Calculated properties

ZnGeN2 (zinc germanium nitride) (#122), temperature: 300, mass of: N, mass: 3.0 by Boltzmann equation in the hybrid HSE06, with N's mass set to 3 -> ⟨κl⟩ (300 K, BTE, HSE06, one element assigned a different mass) 80.56 W/(m K), lattice thermal conductivity along the most conductive direction at 300 K from the Boltzmann transport equation (HSE06, atomic mass of one element changed) 88.99 W/(m K), smallest eigenvalue of κ_lat (HSE06, phonon BTE, T = 300 K, one element's mass altered) 76.34 W/(m K), ratio of maximum to minimum directional lattice thermal conductivity at 300 K from the Boltzmann transport equation with HSE06 and a modified atomic mass for one element 1.17, HSE06-BTE mean phonon thermal conductivity κph at 300 K with no isotope disorder and the mass of one element substituted 99.01 W/(m K), average fractional linewidth Γ/ω at T = 300 K from the HSE06 phonon BTE with a fictitious mass for one atomic species 0.33 %